Computed values

At the derived from the RPA on the volume (on r2SCAN's orbitals) level, Th₃As₂N₂ (space group No. 12) shows a RPA-calculated Th mass loading per unit volume of 7.33 g/cm^3. At the derived from the RPA on the volume (on r2SCAN's orbitals) level, cubic thorium dioxide shows a RPA-calculated Th mass loading per unit volume of 8.76 g/cm^3. According to derived from the RPA on the volume (on r2SCAN's orbitals), Th₂NiP₂ (space group No. 194) has a RPA-calculated Th mass loading per unit volume of 7.47 g/cm^3. According to derived from the RPA on the volume (on r2SCAN's orbitals), YTh₂Si₂ (space group No. 127) has a RPA-calculated Th mass loading per unit volume of 6.21 g/cm^3. At the derived from the RPA on the volume (on r2SCAN's orbitals) level, Th3As4 (space group I-43d) shows a RPA-calculated Th mass loading per unit volume of 6.62 g/cm^3. At the derived from the RPA on the volume (on r2SCAN's orbitals) level, ThSi2 (space group P6/mmm) shows a RPA-calculated Th mass loading per unit volume of 6.33 g/cm^3. According to derived from the RPA on the volume (on r2SCAN's orbitals), Th₄P₃S (space group No. 166) has a RPA-calculated Th mass loading per unit volume of 7.94 g/cm^3. According to derived from the RPA on the volume (on r2SCAN's orbitals), BiTh₂N₂ (space group No. 139) has a RPA-calculated Th mass loading per unit volume of 6.69 g/cm^3.